Within r2SCAN-D4//ωB97X-D3(BJ), the gas-phase dissociative ionization e⁻ + SiMe3(Me-amd) → SiMe3⁺ + Me-amd + 2 e⁻ (Me-amd: N,N'-dimethylacetamidinato) (remark: not checked against measurements) is found to have a thermochemical onset at 0 K of 10.03 eV. the process GeH₂(OH₂)(g) + e⁻ → GeH(OH₂)(g) + H⁺(g) + 2e⁻ was studied in ωB97M-V//ωB97X-D3(BJ) (remark: not checked against measurements), where its thermochemical onset at 0 K equals 16.43 eV. Within ωB97M-V//ωB97X-D3(BJ), the gas-phase ion-pair formation e⁻ + SiMeF → SiMe⁺ + F⁻ + e⁻ (remark: not checked against measurements) is found to have a thermochemical onset at 0 K of 9.84 eV. Within PBE0-D3(BJ)//ωB97X-D3(BJ), the gas-phase dissociative electron attachment e⁻ + SiH(NCO) → SiH + NCO⁻ (remark: not checked against measurements) is found to have a thermochemical onset at 0 K of 1.25 eV. the gas-phase dissociative ionization e⁻ + Al(O)Me → AlMe⁺ + O + 2 e⁻ was studied in CCSD(T)//ωB97X-D3(BJ) (remark: not checked against measurements), where its thermochemical onset at 0 K equals 13.05 eV. the gas-phase ion-pair formation e⁻ + MoCpMe2 → MoCpMe⁺ + CH3⁻ + e⁻ was studied in PBE0-D3(BJ)//ωB97X-D3(BJ) (remark: not checked against measurements; a ground state's spin is unsure), where its thermochemical onset at 0 K equals 8.46 eV. the gas-phase dissociative electron attachment e⁻ + Mn(MeCp) → Mn + MeCp⁻ was studied in B2GP-PLYP-D3(BJ)//ωB97X-D3(BJ) (remark: not checked against measurements), where its thermochemical onset at 0 K equals 0.59 eV. the gas-phase dissociative ionization e⁻ + AlMe3 → AlMe2⁺ + CH3 + 2 e⁻ was studied in B2GP-PLYP-D3(BJ)//ωB97X-D3(BJ) (remark: not checked against measurements), where its thermochemical onset at 0 K equals 9.55 eV. the gas-phase dissociative ionization e⁻ + GaF(NH2) → Ga(NH2)⁺ + F + 2 e⁻ was studied in r2SCAN-D4//ωB97X-D3(BJ) (remark: not checked against measurements), where its thermochemical onset at 0 K equals 12.21 eV. dissociative electron attachment to gas-phase RuI₂ yielding RuI⁻ + I was studied in PBE0-D3(BJ)//ωB97X-D3(BJ) (remark: not checked against measurements), where its thermochemical onset at 0 K equals 1.28 eV. Within r2SCAN-D4//ωB97X-D3(BJ), the gas-phase dissociative ionization e⁻ + Rh(hfac)(cod) → Rh(hfac) + cod⁺ + 2 e⁻ (cod: 1,5-cyclooctadiene, hfac: hexafluoroacetylacetonato) (remark: not checked against measurements; a ground state's spin is unsure) is found to have a thermochemical onset at 0 K of 12.46 eV. the gas-phase ion-pair formation e⁻ + InH3(NCMe) → InH3⁻ + MeCN⁺ + e⁻ (NCMe: acetonitrile) was studied in PBE0-D3(BJ)//ωB97X-D3(BJ) (remark: not checked against measurements), where its thermochemical onset at 0 K equals 11.73 eV. Within PBE0-D3(BJ)//ωB97X-D3(BJ), the gas-phase dissociative electron attachment e⁻ + SiMe2(NMe2) → SiMe2 + NMe2⁻ (remark: not checked against measurements) is found to have a thermochemical onset at 0 K of 2.57 eV. Cl⁻ formation from gaseous Al(SiH₃)Cl by electron-induced ion-pair dissociation, leaving Al(SiH₃)⁺ was studied in PBE0-D3(BJ)//ωB97X-D3(BJ) (remark: not checked against measurements), where its thermochemical onset at 0 K equals 7.69 eV. Within B2GP-PLYP-D3(BJ)//ωB97X-D3(BJ), electron-impact fragmentation of free [TaF₅]2 into the TaF₅⁺ cation and the TaF₅⁻ anion (remark: not checked against measurements) is found to have a thermochemical onset at 0 K of 13.60 eV. the gas-phase dissociative ionization e⁻ + ScMe3 → ScMe2⁺ + CH3 + 2 e⁻ was studied in r2SCAN-D4//ωB97X-D3(BJ) (remark: not checked against measurements), where its thermochemical onset at 0 K equals 8.65 eV.